We ran HSE06+D3 on C₁₈H₁₂F₄ (space group P-1) (+2% strain along the [010] axis, no transverse cell relaxation) and found that its calculated smallest direct gap is 2.342 eV, its energy relative to the unstrained cell is -0.100 meV/atom and its uniaxial stress, positive in tension is 0.408 GPa.
We ran SCAN on GeHf₂SiV₂ (space group I4mm) and found that its density of states within about 0.2 eV of the Fermi level is 0.470 states/eV per atom.
We ran r²SCAN on Br₅ClCs₂Ti (space group I4mm) and found that its volume is 34.5 Å³/atom.
We ran HSE on GeO₂ (space group C2/m) and found that its shortest distance from Ge to another atom is 1.717 Å.